MoTe2, As at the Te position in a sheet, doped with 12.5% arsenic / PBEsol (remark: doubtful: the moment doesn't fit the electron count, so bands are partly filled on this k-mesh) / theoretical widest DOS gap near the Fermi level EF: 0.889 eV / theoretical ε(lowest unoccupied) − ε(highest occupied): 0.000 eV
triclinic HfSnSe2S2 (P1) / LDA (remark: doubtful: it includes the strain energy of another functional's geometry) / enthalpy of mixing ΔH_mix from the Pc end members HfSnS4 and HfSnSe4: 13.68 meV/atom
ScNi2Si2 (I4/mmm), (100) surface, 3.8 Å film / PBE / electron work function: 4.50 eV
triclinic Bi2Sb2S3Se3 (P1) / PBE+D3(BJ) / unit-cell parameter a: 4.011 angstrom / cell parameter along the b axis: 4.014 angstrom / length of lattice vector c: 18.71 angstrom / theoretical density: 6.378 g/cm^3 / average nearest-neighbor distance: 2.783 angstrom / average nearest-neighbor distance around Se (CN = 3): 2.930 angstrom
orthorhombic PtCo2Si6(001) (Immm), slab thickness = 11.4 Å / PBE / density of electronic states g(E) within roughly 0.2 eV on either side of the Fermi level: 0.475 states/eV per atom
trigonal ScAlSe3 (P3m1), Cd at the Al position, 1-in-7 replacement / PET-OMat-S+D3(BJ) (machine-learned potential) / substitution energy: 0.93 eV
NaGe3P3 (Pmc21), As substituting for P (site 1 of 3), 1 in 12 / PET-MAD-S 1.6 (machine-learned potential) / substitution energy: 0.05 eV
PbSb2O6-type CaSb2O6(11-20), slab thickness = 10.5 Å / PET-MAD-S 1.6 (machine-learned potential) / γ_surf: 1.48 J/m^2